Calculated properties

Task: estimate the r2SCAN result for Al-for-Ti substitution at the (101) twin boundary of C54-TiSi2 (2.49 solute atoms per nm², with a the shortest axis and c the longest).
Answer: shortest aluminum-silicon distance 2.53 Å, shortest aluminum-titanium distance 3.11 Å, Bader-analysis charge state of the aluminum solute (negative = electrons gained) 1.88 e and extra boundary-normal displacement of the grains compared with the clean boundary (positive = expansion) 0.05 Å